We ran PBEsol on Ag in bcc Mo (at the Σ13 (431)[-111] STGB) (0.99 solutes per nm² of boundary) (remark: the same calculation in r2SCAN missed its lab check) and found that its E_seg at the most stable site (reference: most stable site in bulk Mo, negative = bound) is -0.68 eV.